| compound | space group | case | theory | result |
|---|---|---|---|---|
| ErBaPI2 | P-6m2 | at 6 GPa | rVV10 | lattice constant a 4.413 Å; lattice constant c 10.80 Å; density 5.373 g/cm³; mean distance to the nearest neighbour 2.983 Å; mean distance from the Er site to its 3 nearest neighbours 2.548 Å |
| monoclinic RuPdNi₂Si₄ | Pm, #6 | ε_[010] = +0.75%, uniaxial | DFT-PBEsol | lattice constant a 5.503 Å; lattice constant b 3.096 Å; lattice constant c 6.071 Å; density 7.018 g/cm³; mean distance to the nearest neighbour 2.333 Å; shortest distance from Ni to its first shell of neighbours 2.320 Å |
| orthorhombic Zr₃N₂O₃ | Cmcm, #63 | - | DFT-PBE | lattice constant a 4.063 Å; lattice constant b 10.69 Å; lattice constant c 10.70 Å; density 4.997 g/cm³; mean distance to the nearest neighbour 2.116 Å; shortest distance from O to its first shell of neighbours 2.096 Å |
| rhombohedral SrAl₂ZrO₆ | R32, #155 | at 6 GPa | DFT-PBE | lattice constant a 5.250 Å; lattice constant c 12.72 Å; density 5.394 g/cm³; mean distance to the nearest neighbour 1.952 Å; shortest distance from Zr to its first shell of neighbours 2.069 Å; longest distance from Zr to its first shell of neighbours 2.069 Å |